1. Li2TaO3 (Fddd): r²SCAN phonon cut-off frequency ν_max 737 cm-1, highest zone-center longitudinal optical phonon frequency 737 cm-1, mean phonon frequency 359 cm-1, T_D derived from the average phonon frequency 688 K, largest gap in the phonon spectrum 0 cm-1, zero-point vibrational energy (ZPVE) 66.7 meV atom⁻¹